Computed values

VSb4 (space group #15)
functional: rMS-RPBEl
remark: doubtful: it relaxed to a cell whose proportions differ from the given one's by over 8%
magnetic moment per atom: 0.56 μB per atom